DFT results

[PET-OMAD-S (machine-learned potential)] Na3Sn [I4/mmm], (100) surface, 9.6 Å film: surface energy = 0.35 J/m2